tetragonal As5 Ge1 Sc8 (No. 82), Y_Sc (site 2 of 2), site fraction 1/16 | r2SCAN+SOC (remark: doubtful: it includes the strain energy of another functional's geometry) | substitution energy: 0.0 eV
monoclinic Br5 Cs2 Tl3 (No. 12), V_Tl× (6-fold site), 30 atoms per supercell, pure elements as reference | hybrid DFT (HSE06) (remark: doubtful: it includes the strain energy of another functional's geometry) | formation enthalpy: 2.5 eV
monoclinic Ba2 Ca1 Nb1 O6 (No. 12) | DFT (PBEsol) | computed band gap: 0.0 eV
tetragonal Al1 Ca1 Pt2 Sc1 (No. 119), Al_Ca×, 25 atoms per supercell, pure elements as reference | MACE-MPA-0 (machine-learned potential) | formation enthalpy: 1.6 eV
LaRh2 (P63/mmc), (10-10) surface, 9.3 Å film | r2SCAN+SOC | E_vac − EF: 2.7 eV
trigonal Ba1 O6 Pd1 Sb1(112̄0) slab (No. 149), 10.5 Å thick | DFT (PBEsol) | surface energy per unit area: 1.0 J m⁻²
cubic Fe3 Mn5 Nb8 (No. 221) | mBEEF (remark: doubtful: it includes the strain energy of another functional's geometry) | energy of mixing ΔE_mix (reference states: NbMn and NbFe, both in space group Pm3̄m): 14.91 meV per atom
tetragonal Bi1 Ru1 Sc2 (No. 123), Mn_Sc, site fraction 1/16 | DFT (r2SCAN) (remark: doubtful) | substitution energy: 1.2 eV
B5P2AsSb2 (C2), (100) surface, 15.3 Å film | HISS | E_vac − E_VBM: 5.3 eV
monoclinic Ca1 In2 Ni2(010) slab (No. 12), 11.9 Å thick | HSE12s | E_vac − EF: 3.6 eV
orthorhombic Gd1 O3 V1(001) slab (No. 62), 10.5 Å thick | DFT (PBEsol) (remark: not the ground state) | E_vac − EF: 3.2 eV
Bi5SbSe2Te7 (P1), neutral Bi vacancy (site 2 of 5), 30-atom cell | TASK | computed width of the largest electronic gap close to EF: 0.711 eV | computed energy gap between occupied and unoccupied states: 0.000 eV
triclinic Be1 Se8 (No. 1), dopants far apart | DFT-LDA (remark: doubtful: it includes the strain energy of another functional's geometry) | pair interaction energy (negative = attractive): -0.691 eV
trigonal Al6 Ni1 Rh3 (No. 156), Ni_Rh× (site 2 of 3), 30-atom host supercell | DFT-LDA | DOS within ~0.4 eV of EF: 0.453 states/eV per atom
tetragonal Ag2 Be1 Se4 Sn1 (No. 121) | DFT (r2SCAN) | formation energy per atom: -0.4 eV per atom
cubic Ba3 Pt4 Sn4 (No. 217), Sb_Sn, 25% Sb doping | HISS | DOS within ~0.4 eV of EF: 0.413 states/eV per atom
BaLa3Ag4 (P4/mmm), neutral La-on-Ba antisite, 32-atom cell, from the pure elements | PET-MAD-S 1.6 (machine-learned potential) | formation enthalpy: -0.3 eV
triclinic Ac2 Mn1 O2 Se2 (No. 2) | PBEsol+U | largest atomic spin magnetic moment: 4.545 μB
Au1 Ge2 La1 Pd1, (100) film, ~9 Å thick, indexed on the ordered crystal's axes, outermost Au replaced by Cd | MS-PBEl | E_vac − EF: 4.0 eV
cubic Cr1 Ir7 (No. 225), Ni_Cr, site fraction 1/4 | DFT (PBEsol) (remark: doubtful) | cell spin magnetic moment: 2.754 μB
orthorhombic Si8 Ti1 W2 Zr1 (No. 21), V_W×, 24 atoms per supercell, pure elements as reference | DFT (r2SCAN) | formation enthalpy: 2.8 eV
tetragonal Ag1 Cu5 Pt4(101) slab (No. 123), 8.1 Å thick | hybrid DFT (HSE06) | E_vac − EF: 4.7 eV
tetragonal As2 Ni4 Y1(001) slab (No. 136), 9.3 Å thick | DFT (r2SCAN) | DOS within ~0.2 eV of EF: 0.826 states/eV per atom
tetragonal Cr4 Ni1 V5(101) slab (No. 123), 8.5 Å thick | DFT (PBEsol) | E_vac − EF: 3.8 eV
cubic Ag1 Au1 Ca2 (No. 225), Pd_Au, site fraction 1/8 | DFT (PBEsol) | substitution energy: 0.3 eV
tetragonal Ag1 In12 Mg3 (No. 123), V_In× (site 1 of 5), 32-atom host supercell | hybrid DFT (HSE06) | DOS within ~0.4 eV of EF: 0.391 states/eV per atom
monoclinic Ag2 Cd1 Ge1 Se1 Te3(010) slab (No. 8), 4.4 Å thick | PBEsol+D3 | computed smallest direct gap: 1.269 eV
Ti3Pd2 (P4/mmm), (101) surface, 11.2 Å film | N12 (remark: doubtful) | E_vac − EF: 3.8 eV
tetragonal Ca4 Ge1 S5(100) slab (No. 79), 8.9 Å thick | DFT (r2SCAN) | mean distance to the closest neighbouring atom: 2.618 Å | vertical distance between the film's topmost and bottommost nuclei: 8.040 Å | minimum distance between any two atoms: 2.338 Å
Pd2 Sc1 Y1, (110) film, film thickness ~7 Å | MS-B86bl | E_vac − EF: 3.3 eV
tetragonal Ga1 Ru1 Sc1 Zr1(110) slab (No. 99), 4.6 Å thick | DFT (r2SCAN) (remark: doubtful) | DOS within ~0.2 eV of EF: 0.909 states/eV per atom
LiBa2RuO6 (Fm-3m) | r2SCAN+D3(BJ)-ATM | magnetization M: 0.1 μ_B/atom